First-principles data

1. (111) cubic Ti2WRe surface (Fm-3m, No. 225): GGA-PBEsol work function 4.09 eV
2. Rh5Si3 (Pbam), (010) surface: r²SCAN work function 4.31 eV
3. (111) tetragonal Tc5Si3 surface (I4/mcm, No. 140): GGA-PBEsol work function 4.70 eV
4. (211) tetragonal Nb2ReB2 surface (P4/mbm, No. 127): GGA-PBEsol work function 4.40 eV
5. (311) monoclinic Na3Zr4Se7 surface (C2/m, No. 12): r²SCAN work function 3.23 eV
6. ScOs2Ga (Fm-3m), (331) surface: r²SCAN work function 3.78 eV
7. (100) β-elemental tin surface (I4_1/amd, No. 141): r²SCAN work function 4.19 eV; vs lab value: work function = 4.4 eV ((100) face)
8. (211) tetragonal Sc2TcNi surface (P4/mmm, No. 123): r²SCAN work function 3.26 eV
9. (120) orthorhombic perovskite CeMnO3 surface: r²SCAN work function 3.37 eV
10. (211) cubic RaAu surface (Pm-3m, No. 221): r²SCAN work function 2.26 eV
11. (001) tetragonal Mg6Pd3Sn surface (P4/mmm, No. 123): GGA-PBEsol work function 4.28 eV
12. (321) cubic Mg3Pt3Ge4 surface (Im-3m, No. 229): r²SCAN work function 4.13 eV
13. (100) tetragonal YSi3 surface (I4/mmm, No. 139): r²SCAN work function 4.31 eV
14. (110) tetragonal Fe2NiPd surface (P4/mmm, No. 123): r²SCAN work function 4.53 eV
15. (10-10) hexagonal SrIn2As2 surface (P6_3/mmc, No. 194): r2SCAN+rVV10 work function 3.40 eV
16. (10-11) hexagonal ordered Zr0.25Ti0.75 surface (P6/mmm, No. 191): r²SCAN work function 3.67 eV